crystal	system	theory	remark	average initial-state O 1s BE shift vs. the same atoms in the defect-free cell [eV]
a-InGaZnO4 (low density, 5.53 g/cc)	10 O atoms (those within 4 Å of the defect) at an O vacancy (charge 0; the missing O was bonded to 2 In, 1 Ga and 1 Zn; nearest metals Zn at 1.5 Å, Ga at 1.6 Å, In at 2.3 Å, In at 2.6 Å and Zn at 3.8 Å)	r2SCAN meta-GGA	not checked against measurements; a learned potential made the glass	-0.03